Computed values

compound & space group & system & method & result \\
\hline
Sc2Ga4O9 & P63/mcm, #193 & - & DFT-r2SCAN & net magnetization 0.0 μB/atom \\
BaYPd4Ge2Si2 & P4/mmm & - & DFT-r2SCAN & bulk modulus K 82 GPa \\
AgMgPO4·H2O & Pc & - & DFT-HSE06 & computed VBM–CBM gap 3.8 eV \\
ScCoSi & P4/nmm & - & DFT-r2SCAN & mass per unit volume 4.85 g/cm^3; atomisation energy per atom 5.22 eV/atom; density of states at the Fermi level 0.516 per eV per atom \\
decafluorobiphenyl & Fdd2, #43 & - & r2SCAN+rVV10 & net magnetization 0.0 μB/atom \\
Rb4Sr2ZrNbO7N & P1 & - & r2SCAN+rVV10 & V/N 17 Å³/atom \\
Li2Ca2MgSn2Te6 & R-3m, #166 & - & DFT-r2SCAN & mass per unit volume 4.87 g/cm^3; signed distance to the hull of all other phases (positive above) 42 meV atom⁻¹; atomisation energy per atom 3.32 eV/atom \\
AcSn3(10-11) slab & R-3m, #166 & - & DFT-r2SCAN & work function φ 3.1 eV \\
Cu3As5TeO18 & P321, #150 & - & DFT-r2SCAN & V/N 10 Å³/atom \\
VMo3O8 & P1 & no spin & DFT-r2SCAN & mass per unit volume 6.08 g/cm^3; atomisation energy per atom 5.90 eV/atom; density of states at the Fermi level 0.389 per eV per atom \\
MgAgAs-type LuAuSn & - & - & DFT-r2SCAN & net magnetization 0.0 μB/atom \\
lithium hexafluoroaurate & R-3, #148 & - & r2SCAN+rVV10 & mass per unit volume 5.69 g/cm^3; signed distance to the hull of all other phases (positive above) -128 meV atom⁻¹; atomisation energy per atom 3.01 eV/atom \\
CsIr2As2 & I4/mmm, #139 & - & DFT-r2SCAN & mass per unit volume 9.19 g/cm^3; signed distance to the hull of all other phases (positive above) -115 meV atom⁻¹; atomisation energy per atom 4.70 eV/atom; density of states at the Fermi level 0.25 per eV per atom \\
Ga2GeSiSe2 & R3m, #160 & - & r2SCAN+rVV10 & net magnetization 0.0 μB/atom \\
WTeS & P63mc & - & DFT-r2SCAN & V/N 22 Å³/atom \\
NaAg2CuHf2O6 & C2/m, #12 & - & DFT-r2SCAN & V/N 14 Å³/atom \\
CoPdPt & P-3m1, #164 & - & DFT-r2SCAN & V/N 14 Å³/atom \\
BaLaHf2N4(001) slab & P4mm, #99 & - & DFT-r2SCAN & surface formation energy 0.6 J/m2 \\
TiGe2 & Cmcm & - & DFT-r2SCAN & net magnetization 0.0 μB/atom \\
CaHg2Cd2O4(OH)Cl & R-3m, #166 & - & HSE06+D3 & V/N 16 Å³/atom \\
CaMgZr2N4 & R3m, #160 & - & DFT-r2SCAN & E_f -1.6 eV/atom \\
In15SbO24 & R3 & - & DFT-HSE06 & computed E_g^dir 2.04 eV; computed band gap with SOC 1.46 eV; mass per unit volume 7.02 g/cm^3; signed distance to the hull of all other phases (positive above) 30 meV atom⁻¹ \\
Th3N3BrF2 & R-3m & - & r2SCAN+rVV10 & mass per unit volume 8.58 g/cm^3; signed distance to the hull of all other phases (positive above) 60 meV atom⁻¹; atomisation energy per atom 6.89 eV/atom \\
CaZn3Al2 & P6/mmm & - & DFT-r2SCAN & V/N 18 Å³/atom \\